{"compound": "bare TaN(100) (cubic, distorted)", "system": "inhibitor layer of 3-hexyne (bound by hexyne → C6H9* + ½ H2), grafting density 0.6 molecules/nm², 1.54 nm² simulation cell", "method": "r²SCAN+rVV10", "remark": "its electronic state is in doubt", "mean length of the C-Ta bonds to the surface [Å]": 2.12, "mean Bader charge of a molecule's largest adsorbed fragment [e]": -1.15, "change in the cell's dipole moment from the uninhibited surface (positive if its positive end points outward) [e Å]": -0.02}